At the LDA level, Sc4Sb2BiP (space group P-3m1) shows a density of states within about 0.2 eV of the Fermi level of 0.260 states/eV per atom.

At the LDA level, Ti3STe5 (space group P3m1) (on the lattice of Hf3STe5) shows a density of states within about 0.2 eV of the Fermi level of 0.572 states/eV per atom.

According to r2SCAN-L, 2H-VTe2 (space group P63/mmc) (on the lattice of TaTe2) has a density of states within about 0.2 eV of the Fermi level of 0.233 states/eV per atom, a spin polarisation near the Fermi level of 65.43 % and a largest spin moment on one atom of 1.166 μB.

According to LDA, NaIr2LiO6 (space group R3) has a density of states within about 0.2 eV of the Fermi level of 0.578 states/eV per atom.

According to HSE06, VTaSi2As2 (space group P4mm) (+1.2% biaxial strain in the (110) plane) has a density of states within about 0.2 eV of the Fermi level of 0.168 states/eV per atom, an energy relative to the unstrained cell of 5.592 meV/atom and a mean in-plane stress, positive in tension of 4.885 GPa.

According to LDA, Au3Cu (space group Pm-3m) (+2% biaxial strain in the (110) plane, other dimensions held) (remark: doubtful) has a density of states within about 0.2 eV of the Fermi level of 0.338 states/eV per atom and a mean Fermi velocity of 8.392 10⁵ m/s.

At the r²SCAN level, ReNb (space group Cmmm) shows a density of states within about 0.2 eV of the Fermi level of 0.528 states/eV per atom and a mean Fermi velocity of 7.477 10⁵ m/s.

According to PBEsol, AuCd-type PtMo (+3% biaxial strain in the (001) plane, other dimensions held) has a density of states within about 0.2 eV of the Fermi level of 0.842 states/eV per atom, a mean Fermi velocity of 3.335 10⁵ m/s, an energy relative to the unstrained cell of 56.41 meV/atom and a mean in-plane stress, positive in tension of 18.53 GPa.